NiO6Zn5 (space group C2/m) was studied in HSE, where its calculated energy band gap equals 2.69 eV. Within PET-OMat-S (machine-learned potential), Al2GaN4Sc (space group Cmmm) (+2% isotropic strain within the (100) plane) is found to have an atomic volume of 9.9 Å^3/atom. Ba2Mn2O8Sr (space group R-3m) (-1.5% isotropic strain within the (0001) plane) was studied in r²SCAN (remark: without LO-TO splitting), where its ω_max(Γ) equals 874 1/cm. Within EAM (force field), Ag2Cu3Ni (space group P-3m1) (under uniaxial strain of +2% in the [0001] direction, other dimensions fixed) is found to have a strain energy of 3.347 meV atom⁻¹ and a stress along the uniaxial loading direction (positive for tension) of 3.753 GPa.